formula & space group & case & theory & remark & result \\
\hline
HfO2 & Pca21 & Ti on Hf's site next to Zr on Hf's site, charge -2, spin 1, about C1 symmetry & DD-PBE0 on HSE06 geometries & the electron may be partly the host's own & sum of Hf atomic spin populations 0.09 electrons; sum of O atomic spin populations 0.26 electrons; sum of Ti atomic spin populations 1.64 electrons; sum of Zr atomic spin populations 0.01 electrons \\
HfZrO4 & Pc & Si on Hf's site next to Ta on Hf's site, polar orthorhombic phase, Hf and Zr in alternate (001) planes, charge 0, spin 1/2, about C1 symmetry & HSE06 & this charge is never the stable one & sum of Hf atomic spin populations 0.01 electrons; sum of O atomic spin populations 0.23 electrons; sum of Si atomic spin populations 0.00 electrons; sum of Ta atomic spin populations 0.68 electrons; sum of Zr atomic spin populations 0.08 electrons \\